Measurements on InS (Pnnm) find a formation enthalpy of -138.1 kJ/mol (298.15 K). We ran r²SCAN+rVV10 on indium monosulfide (InS) (#194) and found that its formation energy per atom is -0.69 eV/atom.

We ran Boltzmann equation in r²SCAN+rVV10, with Cs's mass set to 39.1 on CsVW<sub>2</sub>S<sub>6</sub> (#189) (temperature: 300, mass of: Cs, mass: 39.1) and found that its wave-like tunneling fraction of the lattice thermal conductivity at 300 K from the Boltzmann transport equation in r2SCAN with the mass of one element altered is 0.56 %, its Γ<sub>4ph</sub>/Γ<sub>total</sub> of heat-carrying phonons at 300 K (r2SCAN, BTE, mass of one element changed) is 10.7 %, its phonon MFP at 50% κ<sub>L</sub> accumulation at 300 K from the r2SCAN BTE with the atomic mass of one element modified is 74.8 nm, its r2SCAN phonon thermal conductivity in the a direction at 300 K from Boltzmann transport theory with one element's mass artificially altered is 13.10 W/(m K), its phonon thermal conductivity along the b axis at T = 300 K from r²SCAN Boltzmann transport calculations with the mass of one atomic species modified is 13.10 W/(m K) and its phonon thermal conductivity in the c direction at 300 K from the BTE with r2SCAN force constants and one element assigned a different mass is 1.33 W/(m K).

We ran DFT-r2SCAN on Mg<sub>3</sub>Rh<sub>4</sub>Al (102) (#141) and found that its electron work function is 4.38 eV.

We ran DFT-r2SCAN on Sn<sub>3</sub>GeO<sub>6</sub> (#146) and found that its net magnetization is 0.00 Bohr magnetons per atom.